First-principles data

formula; symmetry; system; functional; remark; result
GeSe2; I-42d, tetragonal; ε_biax = -1.5% in the (110) plane, all other strains zero; MACE-MPA-0 (machine-learned potential); -; "energy relative to the unstrained cell 1.868 meV/atom; mean in-plane stress, positive in tension -0.720 GPa"
MoSeTe; Cm, monoclinic; -1% equibiaxial strain in (100); rev-vdW-DF2; -; "energy relative to the unstrained cell 2.716 meV/atom; mean in-plane stress, positive in tension -1.826 GPa"
Ni3In; P63/mmc, hexagonal; uniaxial [0001] strain of -1.6%; DFT-HSE06; doubtful; "energy relative to the unstrained cell 1.600 meV/atom; uniaxial stress, positive in tension -2.935 GPa"
SnPtS4; P-4m2, tetragonal; uniaxial [001] strain of +3%; DFT-PBEsol; -; "energy relative to the unstrained cell 3.136 meV/atom; uniaxial stress, positive in tension 1.608 GPa"
YRhH6; R-3m, rhombohedral; uniaxial ε_[0001] = -3%, ε⊥ = 0; DFT-PBEsol; -; "energy relative to the unstrained cell 2.971 meV/atom; uniaxial stress, positive in tension -4.098 GPa"
ZrSiC2; P3m1, trigonal; -0.75% equibiaxial strain in (0001); MACE-MPA-0 (machine-learned potential); -; "energy relative to the unstrained cell 0.965 meV/atom; mean in-plane stress, positive in tension -1.532 GPa"
Ba2HfO4; I4/mmm, tetragonal; -0.5% equibiaxial strain in (110); DFT-PBEsol; -; "energy relative to the unstrained cell 0.676 meV/atom; mean in-plane stress, positive in tension -1.160 GPa"
ordered Y2Se0.5Te2.5; C2/m, monoclinic; +1.2% equibiaxial strain in (010); DFT-r2SCAN; -; "energy relative to the unstrained cell 2.127 meV/atom; mean in-plane stress, positive in tension 0.830 GPa"
Fe5Ga2Si; I4/mmm; +1.5% biaxial strain in the (001) plane, other dimensions held; SevenNet-0 (machine-learned potential); -; "energy relative to the unstrained cell 5.751 meV/atom; mean in-plane stress, positive in tension 5.039 GPa"
Zn3SSeTe; Imm2, orthorhombic; uniaxial [010] strain of +1.5%; Stillinger-Weber (force field); -; "energy relative to the unstrained cell 1.751 meV/atom; uniaxial stress, positive in tension 1.549 GPa"
Bi3As5Te6; Pm, monoclinic; +2% equibiaxial strain in (001); DFT-PBEsol; -; "energy relative to the unstrained cell 5.573 meV/atom; mean in-plane stress, positive in tension 1.569 GPa"
WC-type MoP; -; +1% equibiaxial strain in (11-20); PET-MAD-S 1.6 (machine-learned potential); -; "energy relative to the unstrained cell 4.059 meV/atom; mean in-plane stress, positive in tension 4.381 GPa"
Ti5Al; Cmmm, orthorhombic; +0.8% equibiaxial strain in (001); DFT-PBEsol; -; "energy relative to the unstrained cell 0.799 meV/atom; mean in-plane stress, positive in tension 1.060 GPa"
CaCu2O3; Pmmn, orthorhombic; +0.5% equibiaxial strain in (001); MACE-MPA-0 (machine-learned potential); -; "energy relative to the unstrained cell 0.342 meV/atom; mean in-plane stress, positive in tension 0.855 GPa"
C6H8Al2O4; P-1; +2% uniaxial strain along [001], other dimensions held; PET-OMat-S+D3(BJ) (machine-learned potential); -; "energy relative to the unstrained cell 0.599 meV/atom; uniaxial stress, positive in tension 0.964 GPa"
V4Mn5; I4/mmm, tetragonal; +3% shear, axes [001] and [100]; PET-OMat-S (machine-learned potential); -; "energy relative to the unstrained cell 3.012 meV/atom; shear stress 2.748 GPa"